Formula  Space group  Case  Method  V/N [A^3/atom]
tetragonal PdNbTiHf  P4mm, tetragonal  -  SOGGA11  18.1
wurtzite-stannite CdCu₂SiSe₄  -  +2% strain applied along the [010] axis  DFT (PBEsol)  22.1